At the r²SCAN on r²SCAN+rVV10 geometries level, reacted CoCp(CO)2 (turned into C7H7CoNO2 (with NH2 from the slab, on Hf)) on aminated monoclinic HfO2(001) (bridging NH2: 3.8 nm⁻², bridging OH: 3.8 nm⁻²) (coverage 0.95 per nm²) (remark: the surface is metastable, as it has a lower form; other products may be lower) shows a shift of the vacuum level by the adsorbate (relative to the adsorbate-free surface) of -0.01 eV.

At the r²SCAN on r²SCAN+rVV10 geometries level, reacted CH2 (inserted into a surface Si-Si bond) on (2×1)-reconstructed Si(100) surface with one Si–OH and one Si–H per dimer, all Si–OH on the same side of the row (coverage 0.85 per nm²) (remark: the surface is metastable, as it has a lower form; other products may be lower) shows a shift of the vacuum level by the adsorbate (relative to the adsorbate-free surface) of -0.07 eV.

According to r²SCAN on r²SCAN+rVV10 geometries, intact adsorbed tBuOH on a-SiO2 functionalized with OH at 4.1 groups/nm² (coverage 0.69 per nm²) (remark: one small patch, and a learned potential made the glass; the surface is metastable, as it has a lower form) has a shift of the vacuum level by the adsorbate (relative to the adsorbate-free surface) of 0.12 eV.

At the r²SCAN on r²SCAN+rVV10 geometries level, intact adsorbed iPrOH on bare InP(110) (coverage 0.68 per nm²) shows a shift of the vacuum level by the adsorbate (relative to the adsorbate-free surface) of -0.56 eV.